First-principles data

Mn2Au4Zn3 in C2/m by DFT (PBEsol) -> net magnetic moment 0.87 μB/atom